Computed values

1. ZnPdPt2O6 (Cmmm, orthorhombic), at 600 K: r2SCAN meta-GGA single-grain lattice thermal conductivity κ_l (a axis, 100 nm grain) 4.8 W/(m K), lattice thermal conductivity along the b axis within a single 100 nm grain 4.3 W/(m K), lattice thermal conductivity κ_L of an individual 100 nm crystallite along the c axis 8.5 W/(m K)
2. Ti(CO3)2 (P2_1/c, monoclinic): r2SCAN meta-GGA Ti-projected mean phonon frequency 306 cm^-1, C-projected mean phonon frequency 993 cm^-1, O-projected mean phonon frequency 518 cm^-1
3. MoSi2-type OsAl2: r2SCAN meta-GGA root-mean-square displacement of Os along one axis at 298 K 0.048 Å, root-mean-square displacement of Al along one axis at 298 K 0.063 Å
4. Zr(PO4)F (C2/c, monoclinic), at 600 K: r2SCAN meta-GGA median phonon MFP for thermal transport 6.7 nm, median group speed of heat-conducting phonon modes 3.3 km/s, median τ of heat-carrying phonons 2.0 ps